DFT results

Calculations on Sc5TiAs6 (C2/m) with HSE06 (remark: doubtful: it includes the strain energy of another functional's geometry) yield a formation energy per atom of -1.49 eV atom⁻¹.
Calculations on IrPd7 (Fm-3m) with r²SCAN yield a lattice parameter a of 7.787 Å.
With mBEEF, we obtain for La3Rh2In3 (P-1) a density of states within about 0.4 eV of the Fermi energy of 0.516 states/eV per atom.
Calculations on gallium sesquioxide (R3m) with r²SCAN yield a calculated widest band gap in the vicinity of the Fermi level of 2.625 eV and a calculated energy gap between occupied and unoccupied states of 2.625 eV. Experiment gives Ga2O3 (C2/m) a band gap of 4.9 eV (bulk).
With PET-MAD-S 1.6 (machine-learned potential), we obtain for Hf5Rh4Cu (P4/mmm) a polycrystalline shear modulus in the Voigt-Reuss-Hill approximation of 27.79 GPa, an E_VRH of 78.52 GPa, a stiffness matrix element C11 of 170.7 GPa, a stiffness matrix element C12 of 146.3 GPa, a stiffness matrix element C13 of 134.2 GPa and a stiffness matrix element C33 of 177.7 GPa.
Calculations on a Ca6GaAl(100) slab (I4/mmm) (10.5 Å slab) with HSE06 (remark: doubtful: it includes the strain energy of another functional's geometry) yield a surface formation energy of 0.55 J/m².
Calculations on P substituting for S (site 2 of 3) in In2S3 (Pbam) (1 in 24) with r2SCAN+D3(BJ)-ATM yield a net magnetic moment of the simulation cell (spin only) of 1 μB and a max. atomic spin moment m_s of 0.456 μB.
Calculations on a neutral Ag vacancy (site 2 of 2) in CaAg2TeSe4 (Imma) (32-atom cell) with LDA yield a density of states within about 0.4 eV of the Fermi energy of 0.512 states/eV per atom.
Calculations on a neutral Al vacancy (site 2 of 2) in In4GaAl2As7 (R3m) (42-atom cell) with GGA-PBEsol (remark: doubtful) yield a net magnetic moment of the simulation cell (spin only) of 0.183 μB and a max. atomic spin moment m_s of 0.018 μB.
With HSE06, we obtain for TaSiC2 (Cm) a density of states within about 0.4 eV of the Fermi energy of 0.225 states/eV per atom.
With GGA-PBEsol, we obtain for a CaMg2Zn9(100) slab (C2/m) (8.5 Å slab) a surface formation energy of 1.06 J/m².
Calculations on Cu substituting for Ge (Cu_Ge) in γ-magnesium orthogermanate (with 25% copper) with PBEsol+DMFT yield a largest paramagnetic-state d-shell local moment at long times of 0.526 μB and a largest instantaneous d-electron local moment of 1.043 μB.
With HSE06, we obtain for Sr2Ga2Ge (C2/m) a density of states within about 0.4 eV of the Fermi energy of 0.287 states/eV per atom.
Calculations on Pb substituting for Bi (Pb_Bi) (next to 6 Te) in Bi2Sb4Se3Te6 (P3m1) (substituted fraction x = 1/6) with r2SCAN+D3(BJ) yield a ΔE_sub of 0.03 eV.
Calculations on an YRuO4(001) slab (P2_1/c) (3.6 Å slab) with r²SCAN yield a density of states within about 0.2 eV of the Fermi energy of 0.723 states/eV per atom.
With r²SCAN, we obtain for a Pd4As(001) slab (P-42_1c) (11.3 Å slab) a surface formation energy of 1.54 J/m².